Simulation summary

## epsilon carbide (Fe$_{3}$C)
r2SCAN results
computed energy band gap: 0.00 eV
expt.: Fe3C (Pnma): band gap = 0 eV (a metal, no gap)

## Lu6Ge4O17 in P2/c
r2SCAN results
heat of formation: -3.01 eV atom⁻¹